{"formula": "MgY5", "sg": "P4/mmm, No. 123", "xc": "r2SCAN", "shear modulus [GPa]": 26.2, "elastic modulus [GPa]": 64.6, "Poisson coefficient": 0.23, "calculated density [g cm⁻³]": 4.12, "hydrostatic bulk modulus [GPa]": 40.6, "universal anisotropy": 1.5}
{"formula": "NaKCs2H4", "sg": "P2/m, No. 10", "xc": "r2SCAN shifted to the HSE06 gap", "direct absorption edge (α = 1 μm⁻¹) [eV]": 3.41, "calculated onset energy in excess of the band gap E_g [eV]": 0.23, "direct absorption edge (α = 10 μm⁻¹) [eV]": 3.90, "direct absorption coefficient at 589 nm [per μm]": 0.00, "ideal solar cell efficiency for a 0.5 μm thick absorber with direct absorption only [%]": 1.9}
{"formula": "TaSeS", "sg": "P-3m1, No. 164", "xc": "r2SCAN+rVV10", "Ta 5d PDOS at E_F (states/eV/Ta atom)": 0.99, "Se 4p PDOS at E_F (states/eV/Se atom)": 0.11, "S 3p PDOS at E_F (states/eV/S atom)": 0.18}
{"formula": "PtCOI2", "sg": "C2/c, No. 15", "xc": "r2SCAN+rVV10", "formation energy from the elements [eV per atom]": -0.41}
{"formula": "Tm2PrCs3Se6", "sg": "C2/m, No. 12", "xc": "r2SCAN+rVV10", "atomic volume [Å³/atom]": 32.2}
{"formula": "AuPd14Sc", "sg": "P4/mmm, No. 123", "xc": "r2SCAN", "shortest Pd–Pd bond length [Å]": 2.76, "d_NN(Pd–Au) [Å]": 2.78, "d_NN(Sc–Pd) [Å]": 2.78}
{"formula": "ZrGeTeSe3", "sg": "Cmc21, No. 36", "xc": "r2SCAN+rVV10", "mean Bader charge on zirconium atoms [e]": 1.85, "mean Bader charge on germanium atoms [e]": 0.56, "mean Bader charge on tellurium atoms [e]": -0.18, "mean Bader charge on selenium atoms [e]": -0.74}
{"formula": "AlCo2Hf2", "sg": "Immm, No. 71", "xc": "r2SCAN", "plasma energy ħω_p [eV]": 3.63, "r.m.s. Fermi speed [×10⁵ m/s]": 4.11, "product of electrical resistivity ρ and carrier mean free path λ [×10⁻¹⁶ Ω m²]": 17.3, "lowest plasma frequency ω_p [eV]": 2.56, "largest principal value of ω_p [eV]": 4.86, "ρλ product along the best axis [×10⁻¹⁶ Ω m²]": 10.2}
{"formula": "AlZrPd2", "sg": "P63/mmc, No. 194", "xc": "r2SCAN", "ε″ (interband, 3 eV)": 14, "ε″ (interband, 5 eV)": 8.4}
{"formula": "Ag5Br2F5", "sg": "P-1", "xc": "HSE06", "calculated smallest direct band-gap energy E_g,dir [eV]": 0.55}
{"formula": "AgMg5Ba6", "sg": "Cmmm, No. 65", "xc": "r2SCAN", "ε″ (interband, 0.5 eV)": 40, "ε″ (interband, 0.75 eV)": 28, "ε″ (interband, 1 eV)": 19, "ε″ (interband, 1.25 eV)": 10, "ε″ (interband, 1.5 eV)": 7.9, "ε″ (interband, 2 eV)": 12}
{"formula": "Sr2Au4AlGe3", "sg": "P-4m2", "xc": "r2SCAN", "ε″ (interband, 3 eV)": 9.8, "ε″ (interband, 5 eV)": 6.4}